{"formula": "Kr", "sg": "Fm-3m", "case": "under an applied pressure of 4 GPa", "expt.": "Kr (solid, Fm-3m) at ambient pressure: refractive index = 1.346 (at 546.1 nm, solid at the triple point)", "xc": "r2SCAN+D3(BJ)", "onset of strong absorption (10 per μm) [eV]": 9.277, "reflectance at 589 nm [%]": 5.368, "refractive index at 589 nm": 1.603, "extinction coefficient at 589 nm": 0.000, "refractive index at 193 nm": 1.740, "extinction coefficient at 193 nm": 0.000}
{"formula": "MgCd3SeTe3", "sg": "P3m1", "case": "-3.6% biaxial strain in the (0001) plane", "xc": "SCAN", "onset of strong absorption (10 per μm) [eV]": 2.806, "reflectance at 589 nm [%]": 24.10, "refractive index at 589 nm": 2.917, "extinction coefficient at 589 nm": 0.175, "refractive index at 193 nm": 1.796, "extinction coefficient at 193 nm": 2.153}
{"formula": "YLaK2O4", "sg": "P2/m", "xc": "DFT-LDA", "onset of strong absorption (10 per μm) [eV]": 4.213, "reflectance at 589 nm [%]": 11.89, "refractive index at 589 nm": 2.053, "extinction coefficient at 589 nm": 0.000, "refractive index at 193 nm": 2.097, "extinction coefficient at 193 nm": 1.022}
{"formula": "double perovskite TaAlSr2O6", "sg": "Fm-3m", "case": "uniaxial [110] strain of +2%", "xc": "GGA-PBEsol", "onset of strong absorption (10 per μm) [eV]": 4.395, "reflectance at 589 nm [%]": 13.81, "refractive index at 589 nm": 2.183, "extinction coefficient at 589 nm": 0.000, "refractive index at 193 nm": 2.008}
{"formula": "Sr2ZnPBi", "sg": "Cmc2_1", "case": "under an applied pressure of 4 GPa", "xc": "r²SCAN", "onset of strong absorption (10 per μm) [eV]": 1.824, "reflectance at 589 nm [%]": 37.83, "refractive index at 589 nm": 4.021, "extinction coefficient at 589 nm": 0.815, "refractive index at 193 nm": 1.305, "extinction coefficient at 193 nm": 1.840}
{"formula": "ZrPbO3", "sg": "R-3c", "case": "[1-100]–[0001] shear strain: +4.5%", "expt.": "unstrained ZrPbO3 (Pbam): refractive index = 2.2 (at 589 nm, greatest principal value)", "xc": "GGA-PBEsol", "onset of strong absorption (10 per μm) [eV]": 3.381, "reflectance at 589 nm [%]": 22.96, "refractive index at 589 nm": 2.840, "extinction coefficient at 589 nm": 0.000, "refractive index at 193 nm": 2.402, "extinction coefficient at 193 nm": 2.288}
{"formula": "TlHgF3", "sg": "Pm-3m", "xc": "r²SCAN", "onset of strong absorption (10 per μm) [eV]": 4.024, "reflectance at 589 nm [%]": 10.12, "refractive index at 589 nm": 1.933, "extinction coefficient at 589 nm": 0.000, "refractive index at 193 nm": 1.812, "extinction coefficient at 193 nm": 0.494}
{"formula": "ZnSe", "sg": "I-43m", "expt.": "ZnSe (F-43m): refractive index = 2.66 (at 588 nm)", "xc": "GW (G0W0 from HSE06)", "onset of strong absorption (10 per μm) [eV]": 4.187, "reflectance at 589 nm [%]": 14.70, "refractive index at 589 nm": 2.244, "extinction coefficient at 589 nm": 0.000, "refractive index at 193 nm": 2.239, "extinction coefficient at 193 nm": 1.093}
{"formula": "Ti2La2O5Se2", "sg": "I4/mmm", "xc": "B3PW91", "onset of strong absorption (10 per μm) [eV]": 3.413, "reflectance at 589 nm [%]": 19.91, "refractive index at 589 nm": 2.611, "extinction coefficient at 589 nm": 0.011, "refractive index at 193 nm": 2.192, "extinction coefficient at 193 nm": 1.825}
{"formula": "anatase (TiO2)", "case": "uniaxial [100] strain of -0.5%", "expt.": "unstrained TiO2 (anatase, I41/amd): refractive index = 2.5 (rounded value)", "xc": "MS0", "onset of strong absorption (10 per μm) [eV]": 3.505, "reflectance at 589 nm [%]": 19.47, "refractive index at 589 nm": 2.579, "extinction coefficient at 589 nm": 0.000, "refractive index at 193 nm": 1.935, "extinction coefficient at 193 nm": 1.065}
{"formula": "CuKC2", "sg": "P4/mmm", "xc": "r2SCAN0", "onset of strong absorption (10 per μm) [eV]": 4.073, "reflectance at 589 nm [%]": 9.337, "refractive index at 589 nm": 1.880, "extinction coefficient at 589 nm": 0.000, "refractive index at 193 nm": 1.395, "extinction coefficient at 193 nm": 1.055}
{"formula": "Li8TeSe3O16", "sg": "P2", "xc": "evGW0@PBEsol", "onset of strong absorption (10 per μm) [eV]": 5.938, "reflectance at 589 nm [%]": 7.604, "refractive index at 589 nm": 1.762, "extinction coefficient at 589 nm": 0.000, "refractive index at 193 nm": 2.075, "extinction coefficient at 193 nm": 0.580}